First-principles data

Compound & Case & Theory & Remark & Isotropic N-14 hyperfine coupling of the atom with the most spin (charge state +1) [MHz] \\
\hline
V_O–NH complex near the a-SiO₂/a-InGaZnO₄ interface (model 2) & distance from interface 2 into the amorphous InGaZnO₄: 0.5 Å & DFT-HSE06 & one site in one model; the passivant doesn't stay bonded at the defect; this method missed its lab check & 27.5 \\